First-principles data

HfPtTi2S8 [P3m1] was studied in DFT (LDA), where its cell volume per atom equals 18.2 A^3/atom.